Within rev-vdW-DF2, CH3NC(CH2)NCH2 on Si-terminated NiSi2(111) (remark: this method missed its lab check) is found to have an E_f [CH4(g)/NH3(g)/H2(g) reference] of 4.16 eV.
Within DD-r2SCAN, Pb on the Mg site in MgO (energetically preferred configuration in each charge state) (remark: the supercell may bias an open shell's anisotropy; not checked against measurements) is found to have a diagonal component of the isotropic elastic dipole tensor, P_11 = P_22 = P_33 (charge state +1, E_F at VBM, positive for lattice expansion) of 17.2 eV.
The etch step *Ga + *OH + HF(g) → *Ga-F + H2O(g) (HF turning OH into H2O) on OH/H-terminated GaN(10-10) (one OH per surface Ga, one H per surface N) (lateral cell size: 0.99 nm²) was studied in RPBE//r2SCAN+rVV10 (remark: not checked against measurements), where its E_ads = E(surface + reactant) − E(surface) − E(reactant) equals -0.45 eV, its E(separated products) − E(separated reactants) equals -0.31 eV, its energy of the separated products relative to the separated reactants for the best site found equals -0.32 eV, its energy of the adsorbed products relative to the separated reactants equals -0.12 eV and its E_des of the gaseous product equals -0.19 eV.
Cr on the Si site in low quartz (O2Si) (charge +1, spin 1/2, about C2 symmetry, nucleus: O with 2 Si at 1.60 to 1.63 Å, 3.5 Å from the atom with the most spin, mean of 2 alike) was studied in hybrid DFT (HSE06), where its isotropic hyperfine parameter a for ¹⁷O equals -1.02 MHz, its ¹⁷O axial hyperfine parameter b with A∥ = a + 2b equals -0.44 MHz, its C_Q(¹⁷O) equals -5.46 MHz, its electric field gradient asymmetry parameter equals 0.11, its local spin population from Voronoi analysis equals 0.001 electrons and its p-projected spin magnetization within the atom's PAW sphere equals 0.001 electrons.
A surface Hf atom (bonded to 6 O, and to N of the adsorbate; 1.5 Å below the adsorbate-free surface's top heavy atom) beside intact adsorbed SiMe3(NMe2) on hydroxylated monoclinic HfO2(-111), with 2.3 terminal OH and 2.3 bridging OH per nm² (coverage 0.76 per nm²) was studied in r2SCAN on r2SCAN+rVV10 geometries, where its atoms-in-molecules (AIM) charge on Hf in the ground state equals 2.66 e and its Hf Bader charge (core-hole state, incl. hole charge) equals 2.78 e.
Within RPA@PBEsol//r2SCAN+rVV10, CO/Mo(110), clean surface (molecular adsorbate, areal density 0.89 nm⁻²) (remark: not checked against measurements) is found to have an electronic adsorption energy ΔE_ads, exothermic negative of -1.42 eV.
the second transition state in the aqueous cleavage of the B-N bond of B(OH)2-NHB(NH2)2 (a cluster model of boron nitride) by HF with H3O⁺ (3 further explicit waters, etchant at 1 mol/L, its parts already together, associative path; at this point: H transfer) was studied in ωB97M-V/SMD//B3LYP-D4, where its Wiberg bond index of the B–N bond to the leaving group equals 0.70, its IAO charge on the central B atom equals 0.92 e and its leaving-nitrogen IAO charge equals -0.84 e.
The ligand transfer F* + HI → I* + HF, which hands I to a top Ga atom (originally bonded to 3 F and 2 O) on β-Ga2O3(010) slab with a fluorinated surface holding 11.6 F per nm² (in-plane supercell area: 1.37 nm2) was studied in r2SCAN+rVV10 (remark: the saddle covers only a later part of the step; the saddle may be that of another motion; the surface is metastable, as it has a lower form), where its ZPE correction to E_a, referenced to the start of the path equals 0.04 eV and its ZPVE correction to the saddle-point energy relative to isolated reactants equals 0.11 eV.